Calculated properties

Si3N4(0001) (β phase, NH2: 6.0 nm⁻², NH: 6.0 nm⁻²), Mo atom (in Cl4Mo; bonded to 4 Cl, and to N of the surface) of the adsorbed product of the step N-H* + MoCl5 → N-MoCl4* + HCl, areal coverage of 0.67 per square nanometer by r2SCAN+rVV10 (remark: the product may have lower forms) → shortest Mo-Cl bond distance 2.34 Å, Mo-Cl bond length (max) 2.38 Å, interatomic distance of the Mo-N bond (adsorbate to substrate) 1.72 Å, z − z(top heavy atom of the adsorbate-free surface) 1.7 Å
(0001)-oriented α-Al2O3 with its surface hydroxylated to 15.3 bridging OH per nm², Mo atom (in Cl4Mo; bonded to 4 Cl, and to O of the surface) of the adsorbed product of the step O-H* + MoCl5 → O-MoCl4* + HCl, areal coverage of 0.73 per square nanometer by r2SCAN+rVV10 (remark: the product may have lower forms) → shortest Mo-Cl bond distance 2.32 Å, Mo-Cl bond length (max) 2.35 Å, interatomic distance of the Mo-O bond (adsorbate to substrate) 1.71 Å, z − z(top heavy atom of the adsorbate-free surface) 2.3 Å